First-principles data

1. Ga-Zn-O in the amorphous phase (Ga:Zn at. ratio 1:5), Zn atom (neighbours O at 1.91, 2.01 and 2.13 Å; H at 1.63 Å; nearest metal Zn at 2.69 Å; 1.63 Å from the defect) at an O vacancy holding one H (charge -1; as H on metal; the missing O was bonded to 1 Ga and 2 Zn; nearest metals Ga at 1.5 Å, Zn at 1.5 Å, Zn at 1.9 Å, Zn at 3.1 Å and Zn at 3.2 Å): HSE06 ΔSCF on r2SCAN geometries (remark: not checked against measurements; a learned potential made the glass; it may ionize in a larger cell; metals trap two of the electrons, and in HSE06 such forms are almost never as stable as charge +1; without the cell's charged background, about 0.2 eV higher per unit of positive charge) core-electron binding energy shift ΔCEBE of Zn 2p from the Zn mean in the defect-free film -0.50 eV
2. In-Zn-O in the amorphous phase (In:Zn at. ratio 2:1), Zn atom (neighbours O at 1.89, 2.06 and 2.08 Å; H at 1.74 Å; nearest metal Zn at 2.94 Å; 1.74 Å from the defect) at an O vacancy holding two H (charge +2; as one H on metal and a hydroxyl; the missing O was bonded to 1 In and 2 Zn; nearest metals Zn at 1.7 Å, In at 2.1 Å, Zn at 2.5 Å, In at 3.4 Å and In at 3.5 Å): HSE06 ΔSCF on r2SCAN geometries (remark: not checked against measurements; a learned potential made the glass; without the cell's charged background, about 0.2 eV higher per unit of positive charge) core-electron binding energy shift ΔCEBE of Zn 2p from the Zn mean in the defect-free film 0.84 eV